Computed values

H atom loss from gaseous GaH2(AsH3) to form GaH(AsH3) by CCSD(T)//ωB97X-D3(BJ) (remark: not checked against measurements) → bond dissociation energy at 0 K 1.83 eV
CH3CH2I* on Pt(111) by rev-vdW-DF2 (remark: this method missed its lab check) → adsorption energy (negative if bound) -1.21 eV, formation energy (against CH4(g), HI(g) and H2(g)) 0.02 eV
gas-phase reaction IrI3 + NH3 → IrI2(NH2) + HI by transition-state theory on PBE0-D3(BJ) (remark: not checked against measurements; the saddle lies below the separated products; a ground state's spin is unsure; the products need a change of spin; the barrier from the reactants' complex may be much higher) → log10 of the rate per molecule in s⁻¹ under 100 Pa of the co-reactant (200 °C) -3.1, log10 of the rate per molecule in s⁻¹ under 100 Pa of the co-reactant (300 °C) -2.1, log10 of the rate per molecule in s⁻¹ under 100 Pa of the co-reactant (400 °C) -1.3
α-quartz SiO2(10-10) with 7.6 vicinal silanols per nm², etch step (*O)3Si(OH) + HCl(g) → (*O)3SiCl + H2O(g) (HCl replacing OH), supercell cross-section 1.31 nm² by HSE06-D3(BJ)//r2SCAN+rVV10 → lowest unoccupied level of the slab (after the step, with any gaseous product gone, relative to vacuum) -1.87 eV
Lu/Ta co-doped tetragonal HfO2 (P42/nmc) with 12.5% Lu and 12.5% Ta on the cation sites, relaxed lattice parameters and positions (zero stress), one Hf24Lu4Ta4O64 SQS, no configurational averaging by DFT (LDA) (remark: not checked against measurements) → mean optical permittivity 5.24
Si (space group Fd-3m), recoiling Si atom, bonded to 4 Si, 144-atom cell at 0 K, kicked along [-0.46 -1 -0.53], 60° from pointing at a bonded neighbour, on a line that passes 0.8 Å from the Si atom 4.4 Å ahead by r2SCAN molecular dynamics → farthest excursion of the struck atom (after a recoil of 6.91 eV) 2.19 Å, farthest excursion of the struck atom (after a recoil of 8.29 eV) 2.55 Å, farthest excursion of the struck atom (after a recoil of 9.95 eV) 2.96 Å, farthest excursion of the struck atom (after a recoil of 11.9 eV) 3.62 Å, farthest excursion of the struck atom (after a recoil of 13.1 eV) 5.09 Å, farthest excursion of the struck atom (after a recoil of 14.3 eV) 5.16 Å
individual Rh atom on an uncovered GaAs(110) substrate by transition-state theory on PBEsol with r2SCAN+rVV10's prefactor (remark: the same calculation in r2SCAN+rVV10 missed its lab check on barriers; it lies within the top layers, so is no ordinary adatom) → rate per path of hopping in the second easiest direction (25 °C) 1.3e-24 s⁻¹, rate per path of hopping in the second easiest direction (100 °C) 2.4e-17 s⁻¹, rate per path of hopping in the second easiest direction (250 °C) 4.6e-09 s⁻¹, rate per path of hopping in the second easiest direction (400 °C) 0.00018 s⁻¹
non-crystalline Al2O3 with 7.2 surface OH groups per square nanometer, isopropoxodimethylaluminium adsorbed on a full inhibitor layer of (dimethylamino)trimethylsilane (bound by SiMe3(NMe2) + H* → SiC3H9* + C2H7N; 2.7 per nm²), less one molecule per cell,, simulation cell cross-section 1.11 nm² by r2SCAN+rVV10 (remark: one patch of a glass that a learned potential made; the slab has a lower form) → shortest distance from the molecule's O to the surface's H 1.48 Å, shortest distance from the molecule's Al to the surface's O 1.86 Å, height of the precursor's Al above the undisturbed layer's top heavy atom -1.7 Å, net Bader charge of the adsorbed molecule 0.07 e